According to HSE06, a magnesium-on-silicon substitution neighboring a phosphorus-on-silicon substitution in quartz (O2Si) in P3221 (charge 0, spin 1/2, about C1 symmetry, nucleus: O with 1 Si at 1.65 Å and 1 Mg at 1.99 Å, with the most spin) (remark: HSE06, which gave the structure, may spread the hole too far) has a ¹⁷O principal hyperfine coupling constant (smallest in magnitude) of 73.4 MHz, a ¹⁷O HFC principal value A_ii (second largest in magnitude) of 74.5 MHz, an oxygen-17 hyperfine interaction tensor eigenvalue farthest from zero of -273 MHz and a core-polarization contribution to the ¹⁷O isotropic hyperfine coupling constant of 96.4 MHz.